Computed values

Formula & Symmetry & Theory & c$_{33}$ [GPa] & c$_{44}$ [GPa] & Poisson's ratio (Hill) & Longitudinal sound speed in the polycrystalline material [km s⁻¹] & Transverse wave speed c$_T$ in a polycrystalline solid [km s⁻¹] & θ$_D$ from elastic constants [K] \\
\hline
Ti2CoSi2 & P4/mbm & HSE06 & 317.8 & 147.9 & 0.214 & 8.362 & 5.042 & 698.6 \\